First-principles data

Q: What does PET-OMat-S (machine-learned potential) give for half-Heusler TiPdGe (biaxial ε∥ = -0.75%, (110) plane)?
A: The energy relative to the unstrained cell is 1.559 meV/atom and the mean in-plane stress, positive in tension is -1.886 GPa.

Task: estimate the GGA-PBEsol result for cubic SrTiO3 in Pm-3m (+1.12% shear strain between [110] and [001]).
Answer: energy relative to the unstrained cell 0.558 meV/atom and shear stress 1.280 GPa